Simulation summary

Calculations on hexagonal BaGa$_2$Sn$_3$ in P6/mmm with DFT (PBEsol) yield a cell volume per atom of 27.4 Å3/atom.